Simulation summary

Task: estimate the r²SCAN result for V (vanadium) (Im-3m) (under uniaxial tension along [111], all other stress components relaxed).
Answer: spacing of the V-V neighbours stretched most by the load at 0% strain in tension 2.583 angstrom, spacing of the V-V neighbours stretched most by the load at 1% strain in tension 2.609 angstrom, spacing of the V-V neighbours stretched most by the load at 2.5% strain in tension 2.647 angstrom, spacing of the V-V neighbours stretched most by the load at 5% strain in tension 2.712 angstrom, spacing of the V-V neighbours stretched most by the load at 5.6% strain in tension 2.728 angstrom and spacing of the V-V neighbours stretched most by the load at 6.2% strain in tension 2.744 angstrom